Simulation summary

## SnSiGe2 (100) surface (space group Pmn21, No. 31), 10.3 Å slab, dangling bonds saturated with H
PBE+D3(BJ) results
theoretical band gap: 0.9 eV

## SrCu4As2 (space group R-3m), (10-10) surface, 4.9 Å film
r2SCAN results
theoretical band gap: 0.0 eV

## Li2Sr2CTe (100) surface (space group Pmn21, No. 31), slab thickness = 8.2 Å
TPSS results
theoretical band gap: 0.3 eV

## GaBP2 (11-20) surface (space group P3m1, No. 156), slab thickness = 7.0 Å
SCAN results
theoretical band gap: 1.2 eV

## LuB2, (11-20) slab, approx. thickness 10 Å, Zr instead of the outermost Lu
PBEsol results
theoretical band gap: 0.0 eV

## tetragonal YBa2Cu3O6 (space group P4/mmm), (101) surface, 11.1 Å film
PW91 results
theoretical band gap: 0.0 eV
observed: bulk YBa2Cu3O6 (P4/mmm): optical gap 1.7 eV (charge-transfer gap, approximate)

## HfO2 (space group Pca21, No. 29)
HSE06@PBE results
theoretical band gap: 6.3 eV
observed: HfO2 (amorphous): band gap 5.7 eV (electron energy loss spectroscopy)

## TiSi3C4 (11-20) surface (space group P3m1, No. 156), slab thickness = 6.3 Å
AM05 results
theoretical band gap: 1.0 eV